Simulation summary

Al2Mo3O12 [Pbcn] | r2SCAN + spin-orbit coupling | VB spin splitting: 0.00 meV | linear spin-splitting coefficient for holes: 0.00 eV Å | spin-orbit-induced spin splitting in the conduction band: 0.00 meV | CB spin-splitting coefficient α: 0.00 eV Å
Ba3In2P4 [C2/c] | r2SCAN + spin-orbit coupling | VB spin splitting: 0.00 meV | linear spin-splitting coefficient for holes: 0.00 eV Å | spin-orbit-induced spin splitting in the conduction band: 0.00 meV | CB spin-splitting coefficient α: 0.00 eV Å
Al(NH3)2F3 [C2/m] | r2SCAN + spin-orbit coupling | VB spin splitting: 0.00 meV | linear spin-splitting coefficient for holes: 0.00 eV Å | spin-orbit-induced spin splitting in the conduction band: 0.00 meV | CB spin-splitting coefficient α: 0.00 eV Å
Tl2HgSiS4 [I-42m] | r2SCAN + spin-orbit coupling | VB spin splitting: 0.00 meV | spin-orbit-induced spin splitting in the conduction band: 6 meV | CB spin-splitting coefficient α: 0.14 eV Å
Fr3GaO3 [C2/m] | r2SCAN + spin-orbit coupling | VB spin splitting: 0.00 meV | linear spin-splitting coefficient for holes: 0.00 eV Å | spin-orbit-induced spin splitting in the conduction band: 0.00 meV | CB spin-splitting coefficient α: 0.00 eV Å
La2Ag2O2SeS [P4mm] | r2SCAN + spin-orbit coupling | VB spin splitting: 0.00 meV | spin-orbit-induced spin splitting in the conduction band: 0.00 meV | CB spin-splitting coefficient α: 0.10 eV Å
Mg2Ga2Te5 [P-3m1] | r2SCAN + spin-orbit coupling | VB spin splitting: 0.00 meV | linear spin-splitting coefficient for holes: 0.00 eV Å | spin-orbit-induced spin splitting in the conduction band: 0.00 meV | CB spin-splitting coefficient α: 0.00 eV Å
ZnIr2Se4 [Fd-3m] | r2SCAN + spin-orbit coupling | VB spin splitting: 0.00 meV | linear spin-splitting coefficient for holes: 0.00 eV Å | spin-orbit-induced spin splitting in the conduction band: 0.00 meV | CB spin-splitting coefficient α: 0.00 eV Å
K4TlLa3S8 [R-3m] | r2SCAN + spin-orbit coupling | VB spin splitting: 0.00 meV | linear spin-splitting coefficient for holes: 0.00 eV Å | spin-orbit-induced spin splitting in the conduction band: 0.00 meV | CB spin-splitting coefficient α: 0.00 eV Å
ZnSiF6 [R-3] | r2SCAN + spin-orbit coupling | VB spin splitting: 0.00 meV | linear spin-splitting coefficient for holes: 0.00 eV Å | spin-orbit-induced spin splitting in the conduction band: 0.00 meV | CB spin-splitting coefficient α: 0.00 eV Å
Cs2KMg2Br7 [I4/mmm] | r2SCAN + spin-orbit coupling | VB spin splitting: 0.00 meV | linear spin-splitting coefficient for holes: 0.00 eV Å | spin-orbit-induced spin splitting in the conduction band: 0.00 meV | CB spin-splitting coefficient α: 0.00 eV Å
Rb2YbMgAs2 [P-4m2] | r2SCAN + spin-orbit coupling | VB spin splitting: 34 meV | spin-orbit-induced spin splitting in the conduction band: 0.00 meV
CsNaLiSb [P2_1/m] | r2SCAN + spin-orbit coupling | VB spin splitting: 0.00 meV | linear spin-splitting coefficient for holes: 0.00 eV Å | spin-orbit-induced spin splitting in the conduction band: 0.00 meV | CB spin-splitting coefficient α: 0.00 eV Å
Ca2SiS4 [P2_1/m] | r2SCAN + spin-orbit coupling | VB spin splitting: 0.00 meV | linear spin-splitting coefficient for holes: 0.00 eV Å | spin-orbit-induced spin splitting in the conduction band: 0.00 meV | CB spin-splitting coefficient α: 0.00 eV Å
KCdCl3 [Pnma] | r2SCAN + spin-orbit coupling | VB spin splitting: 0.00 meV | linear spin-splitting coefficient for holes: 0.00 eV Å | spin-orbit-induced spin splitting in the conduction band: 0.00 meV | CB spin-splitting coefficient α: 0.00 eV Å
MgMoO4 [I41/amd] | r2SCAN + spin-orbit coupling | VB spin splitting: 0.00 meV | linear spin-splitting coefficient for holes: 0.00 eV Å | spin-orbit-induced spin splitting in the conduction band: 0.00 meV | CB spin-splitting coefficient α: 0.00 eV Å
K2S2 [P6_3/mmc] | r2SCAN + spin-orbit coupling | VB spin splitting: 0.00 meV | linear spin-splitting coefficient for holes: 0.00 eV Å | spin-orbit-induced spin splitting in the conduction band: 0.00 meV | CB spin-splitting coefficient α: 0.00 eV Å
Cu2InVS4 [Ama2] | r2SCAN + spin-orbit coupling | VB spin splitting: 0.00 meV | linear spin-splitting coefficient for holes: 0.10 eV Å | spin-orbit-induced spin splitting in the conduction band: 0.00 meV
SrBeHf2N4 [Cmcm] | r2SCAN + spin-orbit coupling | VB spin splitting: 0.00 meV | linear spin-splitting coefficient for holes: 0.00 eV Å | spin-orbit-induced spin splitting in the conduction band: 0.00 meV | CB spin-splitting coefficient α: 0.00 eV Å
Rb2BiScTe4 [P2/m] | r2SCAN + spin-orbit coupling | VB spin splitting: 0.00 meV | linear spin-splitting coefficient for holes: 0.00 eV Å | spin-orbit-induced spin splitting in the conduction band: 0.00 meV | CB spin-splitting coefficient α: 0.00 eV Å
GaSe [C2/m] | r2SCAN + spin-orbit coupling | VB spin splitting: 0.00 meV | linear spin-splitting coefficient for holes: 0.00 eV Å | spin-orbit-induced spin splitting in the conduction band: 0.00 meV | CB spin-splitting coefficient α: 0.00 eV Å
CsNa2Cu3As2 [R-3m] | r2SCAN + spin-orbit coupling | VB spin splitting: 0.00 meV | linear spin-splitting coefficient for holes: 0.00 eV Å | spin-orbit-induced spin splitting in the conduction band: 0.00 meV | CB spin-splitting coefficient α: 0.00 eV Å
C5H5NICl [P-1] | r2SCAN + spin-orbit coupling | VB spin splitting: 0.00 meV | linear spin-splitting coefficient for holes: 0.00 eV Å | spin-orbit-induced spin splitting in the conduction band: 0.00 meV | CB spin-splitting coefficient α: 0.00 eV Å
LuBiO3 [Pnma] | r2SCAN + spin-orbit coupling | VB spin splitting: 0.00 meV | linear spin-splitting coefficient for holes: 0.00 eV Å | spin-orbit-induced spin splitting in the conduction band: 0.00 meV | CB spin-splitting coefficient α: 0.00 eV Å
Sr2Sb2Se5 [Ima2] | r2SCAN + spin-orbit coupling | VB spin splitting: 64 meV | linear spin-splitting coefficient for holes: 2.0 eV Å | spin-orbit-induced spin splitting in the conduction band: 87 meV | CB spin-splitting coefficient α: 2.1 eV Å
CsAgCaBr4 [P2_1/m] | r2SCAN + spin-orbit coupling | VB spin splitting: 0.00 meV | linear spin-splitting coefficient for holes: 0.00 eV Å | spin-orbit-induced spin splitting in the conduction band: 0.00 meV | CB spin-splitting coefficient α: 0.00 eV Å
RbPBr3 [P-1] | r2SCAN + spin-orbit coupling | VB spin splitting: 0.00 meV | linear spin-splitting coefficient for holes: 0.00 eV Å | spin-orbit-induced spin splitting in the conduction band: 0.00 meV | CB spin-splitting coefficient α: 0.00 eV Å
Cs2Ba3Cu2Sb2S10 [C2/m] | r2SCAN + spin-orbit coupling | VB spin splitting: 0.00 meV | linear spin-splitting coefficient for holes: 0.00 eV Å | spin-orbit-induced spin splitting in the conduction band: 0.00 meV | CB spin-splitting coefficient α: 0.00 eV Å
C6H2O2F4 [P21/c] | r2SCAN + spin-orbit coupling | VB spin splitting: 0.00 meV | linear spin-splitting coefficient for holes: 0.00 eV Å | spin-orbit-induced spin splitting in the conduction band: 0.00 meV | CB spin-splitting coefficient α: 0.00 eV Å
NaMgAlCl6 [P-31c] | r2SCAN + spin-orbit coupling | VB spin splitting: 0.00 meV | linear spin-splitting coefficient for holes: 0.00 eV Å | spin-orbit-induced spin splitting in the conduction band: 0.00 meV | CB spin-splitting coefficient α: 0.00 eV Å
Rb4PdO2 [R-3m] | r2SCAN + spin-orbit coupling | VB spin splitting: 0.00 meV | linear spin-splitting coefficient for holes: 0.00 eV Å | spin-orbit-induced spin splitting in the conduction band: 0.00 meV | CB spin-splitting coefficient α: 0.00 eV Å
CsPH [P1] | r2SCAN + spin-orbit coupling | VB spin splitting: 3 meV | spin-orbit-induced spin splitting in the conduction band: 2 meV